Computed values

formula, case, method, smallest Wiberg index between copper and a coordinated carboxyl oxygen, maximum Cu–O(carboxyl) Wiberg bond index (WBI), Wiberg bond index between Cu and the amine N of the ligand, lowest Cu–OH2 Wiberg bond index, largest Cu–water Wiberg bond order
aqueous [Cu(C4H5NO4)(H2O)2], "square pyramidal, doublet, ligand bound by 1 amine N and 2 carboxyl O; ligand, in any protonation state: L-aspartate", ωB97M-V/SMD//B3LYP-D4 with no outer waters, 0.22, 0.25, 0.09, 0.15, 0.16